We ran r2SCAN+rVV10 on Al in place of Hf paired with a vacancy of O at the 180° domain wall on (010) in polar orthorhombic (Pca21) Hf0.5Zr0.5O2 (with the tetragonal pattern reversed and the polar layers in register, which is locally Pbca, cations ordered in planes that alternate along c, charge +1, defect at (0, 0, 0) and (-0.25, -0.25, 0.25) of the non-polar parent's cell, 3-fold O site, one defect per 53 Å² of wall) (remark: not checked against measurements; uncorrected for its images' field, which can attract the wall) and found that its domain-wall binding energy of the defect (positive = bound) is 0.035 eV and its magnitude of the energy change of the defect from one domain to the other is 0.001 eV. When La_Hf–V_O pair at the 180° (100) DW in polar o-phase Hf0.5Zr0.5O2 (Pca2_1) (tetragonal displacement pattern reversed, zero shift between polar layers, layered cation ordering alternating along the c axis, defect pair with q = +1 at (0, 0, 0) and (-0.25, -0.25, 0.25) in nonpolar parent coordinates, O site of coordination number 3, areal pair density 1/(51 Å²) on the wall) is calculated with LDA on r2SCAN+rVV10 geometries (remark: not checked against measurements; a lower state, in which the wall leaves or distant rows reverse, isn't counted; the wall slides freely from some places; the wall is held partway through a step, so it depends on the defects' spacing; uncorrected for its images' field, which can attract the wall), the domain-wall binding energy of the defect (positive = bound) is 0.966 eV. We ran r2SCAN+rVV10 on Si in place of Al paired with C in place of N at the 180° domain wall on (10-10) in wurtzite AlN (the zigzag inversion boundary IDB*, charge 0, defect at (0.333, 0.667, 0) and (0.333, 0.667, -0.5) of the non-polar parent's cell, one defect per 93 Å² of wall) (remark: not checked against measurements) and found that its domain-wall binding energy of the defect (positive = bound) is 0.128 eV and its magnitude of the energy change of the defect from one domain to the other is 0.757 eV. We ran HSE06 on r2SCAN+rVV10 geometries on Mg-for-Zn substitution at the (11-20) 180° domain wall of wurtzite-structure ZnO (IDB in the armchair configuration, defect charge q = 0, DW area of 116 Å² per defect) (remark: not checked against measurements) and found that its domain-wall binding energy of the defect (positive = bound) is 0.010 eV and its magnitude of the energy change of the defect from one domain to the other is 0.000 eV. When tetragonal PbTiO3 with Nb replacing Ti at the 180° domain wall on (100) (SrTiO3-clamped a and b axes, net charge +1 on the defect, crystal coordinates (0.5, 0.5, 0.5) in the non-polar parent cell, defect density on the wall 1 per 65 Å²) is calculated with LDA on r2SCAN+rVV10 geometries (remark: not checked against measurements; uncorrected for its images' field, which can attract the wall), the domain-wall binding energy of the defect (positive = bound) is 0.028 eV and the magnitude of the energy change of the defect from one domain to the other is 0.002 eV. We ran r2SCAN+rVV10 on wz-AlN with V_N at the 180° DW on (10-10) (zigzag inversion domain wall IDB*, defect charge +3, one defect in every 185 Å² of wall plane) (remark: not checked against measurements; uncorrected for its images' field, which can attract the wall) and found that its domain-wall binding energy of the defect (positive = bound) is 0.528 eV and its magnitude of the energy change of the defect from one domain to the other is 0.000 eV. We ran LDA on r2SCAN+rVV10 geometries on an O vacancy at the 180° domain wall on (100) in polar orthorhombic (Pca2₁) ZrO2 (with the tetragonal pattern reversed and the polar layers in register, charge +2, defect at (0.25, 0.25, 0.25) of the non-polar parent's cell, 4-fold O site, one defect per 51 Å² of wall) (remark: not checked against measurements; the wall slides freely from some places; uncorrected for its images' field, which can attract the wall) and found that its domain-wall binding energy of the defect (positive = bound) is 0.264 eV. We ran PBEsol on r2SCAN+rVV10 geometries on Y_Zr–V_O pair at the 180° (010) DW in polar o-phase ZrO2 (Pca2_1) (wall: locally Pbca with tetragonal pattern reversed and polar layers in register, charge: +1, defect positions: (0, 0, 0) and (-0.25, -0.25, -0.25) in nonpolar parent cell, site: O (CN 3), wall area per complex: 54 Å²) (remark: not checked against measurements; uncorrected for its images' field, which can attract the wall) and found that its domain-wall binding energy of the defect (positive = bound) is -0.011 eV and its magnitude of the energy change of the defect from one domain to the other is 0.617 eV.